{"compound": "MgHgZnTe3", "space_group": "Imm2, no. 44", "system": "+2% [010] uniaxial strain", "method": "LDA", "electron band mass [m_e]": 0.06}
{"compound": "K6ZnS4", "space_group": "P63mc, no. 186", "method": "r²SCAN", "electron band mass [m_e]": 0.40}